DFT results

## unsupported (210) nanosheet comprising 3 cationic layers of antipolar Pbca-ZrO₂, pristine surface, indexed using lattice parameters 10.1, 5.3 and 5.1 Å
r2SCAN on r2SCAN+rVV10 geometries results
remark: not checked against measurements; it may have no barrier to the lower form; only metastable
surface energy γ (mean of both faces): 1.81 J m-2
total energy relative to the bulk m-phase (P21/c): 1437.8 meV per cation
size of the vacuum-level shift from one face to the other: 0.26 eV

## unsupported (211) nanosheet comprising 5 cationic layers of antipolar Pbca-HfO₂, indices for (a, b, c) = (10.0, 5.2, 5.0) Å, 8 H₂O(ads) per 89 Å² on each side
LDA on r2SCAN+rVV10 geometries results
remark: the same calculation in r2SCAN+rVV10 missed its lab check
surface energy γ (mean of both faces, relative to the crystal and free H2O at 0 K): -0.72 J m-2
adsorption energy per H₂O relative to the bare film (negative if favorable): -1.583 eV

## a free-standing (010) film of 6 cation layers cut from polar orthorhombic (Pca21) Hf0.5Zr0.5O2, polar axis c, Hf and Zr in alternate planes, with 1 H2O taken up on each face per 27 Å² cell
LDA on r2SCAN+rVV10 geometries results
remark: the same calculation in r2SCAN+rVV10 missed its lab check
surface energy γ (mean of both faces, relative to the crystal and free H2O at 0 K): 0.68 J m-2
adsorption energy per H₂O relative to the bare film (negative if favorable): -2.227 eV